cubic Cu3AsO4 (space group No. 215) by HSE06 => electronic dielectric constant 4.80, refraction index 2.19, optical birefringence 0.000, sub-gap reflectivity R 0.139, electronic polarizability 12.8 Å³ per formula unit
Ba4CaCu2O6(CO3) (space group Amm2) by r²SCAN (remark: Its Cu is formally divalent, but has no moment here. Opposed spins weren't tried, and may lie lower and have a far wider gap, so this state and its values may be false; without LO-TO splitting) => highest phonon wavenumber at q = 0 (without LO–TO splitting) 1434 cm-1
rhombohedral ZnGa4As4S (space group No. 160) by r²SCAN => first-neighbor distance r(Ga–S) 2.32 angstrom, first-neighbor distance r(Zn–As) 2.41 angstrom, first-neighbor distance r(Ga–As) 2.43 angstrom
wurtzite-stannite Cu2CdSiS4 by r²SCAN => hole Fröhlich polaron binding energy 29 meV, large-polaron binding energy for electrons 14 meV
hexagonal W7MoSe16 (tungsten molybdenum selenide) (space group No. 187) by r2SCAN+rVV10 => root mean square atomic displacement (W, ∥ c, 298 K) 0.075 angstrom, rms thermal displacement of W atoms normal to the c axis at 298 K 0.061 angstrom, root mean square atomic displacement (Mo, ∥ c, 298 K) 0.075 angstrom, rms thermal displacement of Mo atoms normal to the c axis at 298 K 0.061 angstrom, root mean square atomic displacement (Se, ∥ c, 298 K) 0.079 angstrom, rms thermal displacement of Se atoms normal to the c axis at 298 K 0.072 angstrom
spiroffite (Mn2Te3O8) by r2SCAN+U => heat of formation -1.51 eV per atom
monoclinic Ag2HgSiTe3Se (space group No. 8), hole carriers by r2SCAN + spin-orbit coupling (remark: The undoped crystal's own electrons and holes change the coefficient by 10 μV/K or more up to 10¹⁸ per cm³ at 600 K and up to 10¹⁹ at 900 K, and the second set's often at heavier doping and lower temperature too. Those values, of which some even have their sign reversed, hang on the gap, and on giving electrons and holes the same relaxation time. r2SCAN usually makes a gap too narrow. HSE06 gives these bands a gap of 0.83 eV) => 600 K Seebeck coefficient when doped to 1e+18 carriers per cubic centimeter 378 uV/K, 600 K Seebeck coefficient when doped to 1e+19 carriers per cubic centimeter 320 uV/K, 600 K Seebeck coefficient when doped to 1e+20 carriers per cubic centimeter 173 uV/K, 600 K Seebeck coefficient when doped to 1e+21 carriers per cubic centimeter 83 uV/K
orthorhombic Ca2ZnO3 (calcium zinc oxide) (space group No. 71) by r²SCAN (remark: has imaginary modes) => electronic dielectric constant 3.96, refraction index 1.99, optical birefringence 0.034, sub-gap reflectivity R 0.110, electronic polarizability 8.80 Å³ per formula unit, frequency of the highest polar LO mode 593 cm-1
Mg2CdTe3 (space group Cc) by r2SCAN+rVV10 and r2SCAN => maximum thickness-shear electromechanical coupling coefficient k² 1.3 %, largest effective transverse piezoelectric coefficient of a clamped film 0.14 C/m², energy harvesting figure of merit in the optimum orientation 0.3 GPa
ZnZrF6 (space group Fm-3m), holes by HSE06 + spin-orbit coupling => 300 K Seebeck coefficient when doped to 1e+18 carriers per cubic centimeter 765 uV/K, 300 K Seebeck coefficient when doped to 1e+19 carriers per cubic centimeter 567 uV/K, 300 K Seebeck coefficient when doped to 1e+20 carriers per cubic centimeter 369 uV/K, 300 K Seebeck coefficient when doped to 1e+21 carriers per cubic centimeter 173 uV/K
monoclinic Y2RuO6 (yttrium ruthenium oxide) (space group No. 14), at 300 K by r²SCAN => ω at 50% κ_ph accumulation 49 cm-1, ω at 90% κ_ph accumulation 150 cm-1
monoclinic Ba3Mg2Sb4 (barium magnesium antimonide) (space group No. 12) by r2SCAN+rVV10 => first moment of the normalized phonon density of states 115 cm-1, θ_D (from mean phonon frequency) 221 K, max. phononic bandgap width 44 cm-1, energy of zero-point lattice vibrations 21.4 meV/atom, constant-volume specific heat (Cv, 298 K) 0.229 J g⁻¹ K⁻¹